First-principles data

barium palladium tin antimonide (BaPd2SnSb) in P4/nmm / r²SCAN / electronic density of states at the Fermi level N(EF) 0.50 per eV per atom
lanthanum indate (LaInO3) in P21/m / r²SCAN / energy separation ΔE to the next valence band 0.00 eV
Nb-V-W compound Nb3V2W2 in C2/m / r²SCAN / ρ × λ (worst axis) 10.0 ×10⁻¹⁶ Ω m²
La2MnVS6 in P21/c / r²SCAN / volume per atom 21 Å³ per atom